Simulation summary

## Ag migration along the Σ9 (221)[1-10] symmetrical tilt grain boundary in fcc Au
DFT-r2SCAN results
remark: this method missed its lab check
segregation energy from its most stable site in bulk Au (negative if bound): -0.03 eV